| Formula | Functional | Remark | Dissociation energy at 0 K [eV] |
|---|---|---|---|
| the gas-phase dissociation Se(NH2)(NHtBu)⁻ → Se(NH2)⁻ + NHtBu | ωB97M-V//ωB97X-D3(BJ) | not checked against measurements; the ion is at best metastable | 0.64 |
| gas-phase dissociation GaCpMe2⁻ → GaCpMe + CH3⁻ | ωB97M-V//ωB97X-D3(BJ) | not checked against measurements | 3.17 |